WC gives Y₂La₄O₉ [C2/m] a volume per atom of 15.2 Å^3/atom.
DFT-LDA gives Sn₂ZnNa₆ [C2/m] a density of electronic states g(E) within roughly 0.4 eV on either side of the Fermi level of 0.167 states/eV per atom.